1. LaK2SbTe3S (Pm, #6): rVV10 (remark: doubtful) hole mass (harmonic mean over directions) 1.144 m_e
2. HfTaV2C4 (C2/m), +4.5% uniaxial strain along [100], other dimensions held: r2SCAN meta-GGA (remark: doubtful: the average over energy may be far from the value at the Fermi level itself, and can even change the other way) density of states within about 0.2 eV of the Fermi level 0.414 states/eV per atom